Computed values

* SiO$_{2}$/4H-SiC(1$\bar{1}$00), O atom (bonded to 1 H at 1.00 Å and 1 Si at 1.61 Å with an angle of 112°; bonded to the added H; 2.0 Å into the amorphous SiO2 from the interface) at interstitial H (charge -1; 1.2 Å into the amorphous SiO2 from the interface) in a stack: PBEsol ΔSCF on HSE06 geometries (remark: atoms' shifts narrowly missed their lab check; one small model of the interface; its carriers may lie in a trap of the stack's own; the H stays a proton, with its electrons on the stack's own atoms) change in the same atom's O 1s binding energy on introducing the defect -1.64 eV, initial-state contribution to the O 1s core-level shift relative to the same atom without the defect -2.11 eV, O 1s chemical shift due to final-state effects, relative to the same atom in the defect-free system 0.47 eV
* m-HfO$_{2}$, pair made of sulfur at the oxygen position and titanium at the hafnium position (S$_{\mathrm{O}}$–Ti$_{\mathrm{Hf}}$), charge -2, spin 1, on the O site with 3 Hf at a mean 2.08 Å, about C1 symmetry, nucleus: Hf with 6 O at 2.05 to 2.32 Å and 1 S at 2.36 Å, 4.42 Å from the atom with the most spin: r2SCAN on HSE06 geometries Voronoi spin population of the atom 0.021 electrons
* α-cristobalite SiO2(101) with 4.9 single silanols per nm², reaction O-Ni(iPr-amd)* + H2O + H2O → O-Ni(OH)* + HiPr-amd + H2O (co-reactant's ligand exchange; following O-H* + Ni(iPr-amd)2 → O-Ni(iPr-amd)* + HiPr-amd; the grafted Ni is bonded to one O and one OH of the surface; iPr-amd = N,N'-diisopropylacetamidinato), 1.63 nm² cell: RPBE//r2SCAN+rVV10 (remark: not checked against measurements; the reference surface isn't in its lowest form; the reference surface relaxed to a lower form) co-adsorption energy of the two molecules in the initial state, with negative values meaning binding -0.94 eV, ΔE$_{rxn}$ from the separated reactants to the separated products -0.23 eV, reaction energy excluding product desorption (separated reactants to adsorbed products) -0.78 eV, E(both gaseous products desorbed) − E(both adsorbed) 0.56 eV
* parallel bilayer of CdI2-type PbCl2 sliding from AbC AbC to AbC BcA stacking, stacking written from the bottom layer up, anion sites capitalized: optB86b-vdW (remark: not checked against measurements; this method probably binds layers somewhat too strongly) interlayer binding energy (in AbC BcA stacking) 14.39 meV/Å², E$_{b}$ for sliding from AbC BcA stacking 33.33 meV per unit cell, sliding barrier per area (out of AbC BcA stacking) 2.095 meV/Å², sliding barrier out of AbC AbC stacking 19.95 meV per unit cell
* α-GaN, interstitial iron atom (Fe$_{\mathrm{i}}$), q = +2, S = 4/2, without phonon–carrier scattering, n$_{def}$ = 1×10²⁰ cm⁻³: PBEsol (partly with r2SCAN force constants) + T-matrix and Boltzmann transport (remark: the same calculation in r2SCAN missed its lab check on dopants that give free carriers; the defect's scattering is probably a little low; leaves out scattering by the defect's spin or reorientation) ⟨τ$_{ph}$-def⁻¹⟩ at 1 THz (IFC perturbation only) 0.13 ns⁻¹, ⟨τ$_{ph}$-def⁻¹⟩ at 1.5 THz (IFC perturbation only) 0.83 ns⁻¹, ⟨τ$_{ph}$-def⁻¹⟩ at 2 THz (IFC perturbation only) 3.7 ns⁻¹, ⟨τ$_{ph}$-def⁻¹⟩ at 3 THz (IFC perturbation only) 46 ns⁻¹, ⟨τ$_{ph}$-def⁻¹⟩ at 4 THz (IFC perturbation only) 150 ns⁻¹, ⟨τ$_{ph}$-def⁻¹⟩ at 6 THz (IFC perturbation only) 120 ns⁻¹
* the gas-phase protolysis SiH2(N(CH3)2)(NH2) + NH3 → SiH(N(CH3)2)(NH2)2 + H2: transition-state theory with Eckart tunneling on ωB97M-V//ωB97X-D3(BJ) (remark: this method missed its lab check on rates) decadic logarithm of the fraction of reactive collisions in the infinite-pressure limit at 100 °C -23.4, decadic logarithm of the fraction of reactive collisions in the infinite-pressure limit at 200 °C -19.8, decadic logarithm of the fraction of reactive collisions in the infinite-pressure limit at 300 °C -17.3, decadic logarithm of the fraction of reactive collisions in the infinite-pressure limit at 400 °C -15.5
* Si(110) with every atop Si site capped by one H atom, ordered monolayer of the alkene C6H12 (Si-H* + R-CH=CH2 → Si-CH2CH2R*, R = butyl), packing density 4.79 molecules/nm², 2 per supercell: r2SCAN+rVV10 on rev-vdW-DF2 geometries (remark: this kind of calculation missed its lab check; such changes were mostly too negative) coating-induced work function change Δφ from the vacuum level shift under flat-band conditions -0.70 eV
* FeCl2(10-14), reaction Fe(CO)2* + 2 Cl* → Fe vacancy + FeCl2(CO)2(g) at a top Fe atom (originally bonded to 5 Cl), 1.50 nm² cell: rev-vdW-DF2//r2SCAN+rVV10 (remark: not checked against measurements; includes a rearrangement of the surface; its electronic state is in doubt; the vacancy's form may be peculiar to r2SCAN+rVV10) ΔE$_{des}$ of the etch product 1.16 eV
* 180° domain wall on the (010) plane of Pca2_1 Hf$_{0.964}$La$_{0.018}$Ta$_{0.018}$O$_{2}$, tetragonal pattern flipped at the wall, polar layers unshifted, local structure as in the Pbca phase, one random solid-solution snapshot, N = 168 sites: r2SCAN on r2SCAN+rVV10 geometries (remark: not checked against measurements) domain wall energy density -19 mJ/m²
* B-Lu codoped zincblende AlN with 16.7% and 16.7% of the cations replaced, respectively, relaxed lattice parameters and positions (zero stress), one Al$_{32}$B$_{8}$Lu$_{8}$N$_{48}$ SQS, no configurational averaging: HSE06 on r2SCAN+rVV10 geometries (remark: this method missed its lab check) calculated energy band gap (counting any defect levels) 3.02 eV
* hydroxylated ($\bar{1}$11) face of monoclinic-phase ZrO$_{2}$ bearing 4.5 bridging OH groups per square nanometer, C atom (bonded to H and 2 C, and to Zr of the surface) of intact adsorbed MgCp2, surface coverage 0.75 nm⁻²: HSE06 ΔSCF on r2SCAN+rVV10 geometries (remark: not checked against measurements; partly dissociated, with a bond stretched by over 18%; a bond of the surface opens) C 1s core-level shift (CLS) referenced to the C atom with H, 2 C and Mg neighbors in an isolated MgCp2 molecule -1.97 eV
* α-Al2O3 (R-3c), C on Al's site next to Ca on Al's site, charge +1, spin 1/2, about C1 symmetry, nucleus: Al with 6 O at 1.84 to 1.97 Å, 3.85 Å from the atom with the most spin: DD-PBE0 on HSE06 geometries (remark: a lower, rearranged state exists; the isotropic part lacks core polarization) a$_{iso}$(²⁷Al) 11.7 MHz, ²⁷Al dipolar hyperfine coupling b (A$_{∥}$ = a$_{iso}$ + 2b) 3.39 MHz
* 2H-AlN, phosphorus at the aluminum position (P$_{\mathrm{Al}}$), total magnetic moment 1 μB for q = -1 and 0 μB for q = -2: HISS (remark: one charge is never the lowest (negative U); this method missed its lab check) (-/2-) defect level above the top of the valence band 5.01 eV, (-/2-) defect level below the bottom of the conduction band 1.61 eV
* Ta$_{3}$N$_{5}$ (Cmcm), phosphorus at the nitrogen position (P$_{\mathrm{N}}$), 8f Wyckoff site, 4 Ta neighbours, mean distance 2.12 Å: DFT (r2SCAN) shortest P–N bond length, q = +2 1.75 Å, displacement of P from the lattice site in charge state +2 2.21 Å
* In3AlAs4 (P-43m), Nb on In's site, an ordered alloy: hybrid DFT (HSE06) (remark: spin-orbit coupling matters here, and is left out; less sure for a partly filled d or f shell; a charge may not be stable) (2+/+) defect level above the top of the valence band 0.03 eV, (2+/+) defect level below the bottom of the conduction band 1.01 eV
* the gas-phase protolysis SiH2I2 + CH3C(O)OH → SiHI2OC(CH3)(O) + H2: PW6B95-D3(BJ)//ωB97X-D3(BJ) (remark: the same calculation in ωB97M-V missed its lab check on activation energies) activation enthalpy at 298 K relative to the separated reactants on the singlet surface 70.5 kJ/mol
* melt-quenched amorphous InGaZnO$_{4}$ (quench rate 3 K/ps), O atom (neighbours Ga at 1.87 Å (which has 3 O), Ga at 1.94 Å (3 O), Zn at 2.21 Å (4 O), In at 2.34 Å (5 O); 2.79 Å from the defect) at an O vacancy holding one H (charge 0; as H on metal; the missing O was bonded to 1 In and 2 Ga; nearest metals Ga at 1.8 Å, Ga at 2.2 Å, In at 2.4 Å, In at 3.2 Å and In at 3.7 Å): LAK on r2SCAN geometries (remark: not checked against measurements; a learned potential made the glass; it may ionize in a larger cell; this form is never the stable one in HSE06) contact hyperfine parameter for O-17 -69.0 MHz, principal ¹⁷O hyperfine coupling constant of smallest magnitude -60.5 MHz, ¹⁷O HFC tensor principal value of intermediate magnitude -60.8 MHz, ¹⁷O hyperfine principal value (largest in magnitude) -85.6 MHz
* zinc-blende Ge$_{0.5}$Si$_{0.5}$, iridium at the germanium position (Ir$_{\mathrm{Ge}}$), ordered structure, neutral charge state with 1 unpaired electron: r2SCAN + T-matrix and Boltzmann transport (remark: this method missed its lab check; leaves out scattering by the defect's spin or reorientation; the real, disordered material conducts heat much less well) defect concentration for a 10% reduction in lattice thermal conductivity at 300 K 5.7e+17 cm⁻³, defect concentration for a 50% reduction in lattice thermal conductivity at 300 K 1.6e+19 cm⁻³
* isolated Bi adatom at a close-packed step edge of Ag(100): RPBE (remark: the same calculation in r2SCAN+rVV10 missed its lab check on barriers) terrace migration energy for hopping, upper terrace 0.631 eV, energy barrier for hops parallel to the step, at its lower edge 0.283 eV, descent saddle-point energy for the hop mechanism, relative to the upper-edge adsorption site 0.961 eV, ES barrier for descent by hopping, E$_{saddle}$(step) − E$_{saddle}$(terrace) 0.309 eV, energy barrier for an adatom at the upper step edge to descend by exchange with a step-edge atom 0.431 eV, Ehrlich-Schwoebel (ES) barrier, exchange mechanism, as descent saddle minus terrace saddle -0.221 eV
* Ge (Fd-3m) with Mg on 1.56% of the Ge sites (6.8×10²⁰ cm⁻³), periodic array of neutral dopants, at the undoped r2SCAN lattice, no spin-orbit coupling, conduction band edge taken at L: LAK on r2SCAN geometries (remark: not checked against measurements) calculated undoped host band gap 0.754 eV
* gaseous AlCl2(hmds), name: (bis(trimethylsilyl)amido)dichloroaluminium: binary-encounter-Bethe (BEB) theory on G0W0 levels//ωB97X-D3(BJ) (remark: not checked against measurements) total electron-impact ionization cross section Q$_{ion}$(10 eV) 0.0697 Å², total electron-impact ionization cross section Q$_{ion}$(12 eV) 0.762 Å², total electron-impact ionization cross section Q$_{ion}$(15 eV) 4.67 Å², total electron-impact ionization cross section Q$_{ion}$(20 eV) 13.9 Å², total electron-impact ionization cross section Q$_{ion}$(30 eV) 26.2 Å², total electron-impact ionization cross section Q$_{ion}$(50 eV) 35.6 Å²
* interstitial H near the interface of SiO2 on the polar faces of Al0.25Ga0.75N, 1.5 Å into the amorphous SiO2 from interface 1, the metal face, (0001), of Al0.25Ga0.75N against SiO2, bonded to 1 N at charge +1, bonded to 1 Al at charge -1, Fermi level at the VBM of Al0.25Ga0.75N, against H2 molecules: DFT (r2SCAN) (remark: one site in one model; not checked against measurements) ΔH$_{f}$ (q = -1) 2.50 eV
* dissociation of adsorbed CH$_{3}$CH$_{2}$I into adsorbed CH$_{3}$CHI and H on Cl-precovered Ir(111) (7.8 Cl atoms per nm²), supercell area of 1.03 nm²: rev-vdW-DF2 (remark: not checked against measurements; the search may have missed a lower arrangement of the layer) reaction energy E$_{rxn}$, non-interacting separate adsorbates 0.71 eV
* Si–O bond cleavage in SiF$_{3}$-OHf(OH)$_{3}$ (hafnium silicate cluster model) by HF$_{2}$⁻ in aqueous solution, 3 additional explicit H₂O, etchant at 1 mol L⁻¹, associative reaction path: r2SCAN-D4/SMD//B3LYP-D4 (remark: this method missed its lab check; includes the metal's uptake of water; the metal may hold too few waters; forms with a further bridge, which can be much lower, were left out) ΔG(INT3, adduct) vs. separated reactants at 25 °C -93.4 kJ/mol, Gibbs free energy of the fourth transition state (Si-O bond cleavage) relative to the separated reactants at 25 °C -40.2 kJ/mol, Gibbs free energy change from the separated reactants to the product complex at 25 °C -85.9 kJ/mol